HSE06 gives Ge-site Mg in quartz-type germanium(IV) oxide (charge -1, spin 1/2, about C2 symmetry) a total spin-up minus spin-down population of the Ge atoms of -0.01 electrons, a total spin-up minus spin-down population of the Mg atoms of -0.01 electrons and a total spin-up minus spin-down population of the O atoms of 1.02 electrons.